DFT results

RPBE on rescaled PBEsol geometries predicts that the (401) surface plane of AlNi (space group Pm-3m) (off-axis (100) (Al termination), non-reconstructed, step termination of second-lowest PBEsol energy at midpoint μ, min. coordination 6 at Al, aluminum surplus of 0.5 atoms/period after accounting for bulk and terraces) (remark: not checked against measurements; may include a rearrangement that the flat terrace's cell can't make) has a surface energy (chemical potentials midway between the pure elements' limits) of 2.0 J/m².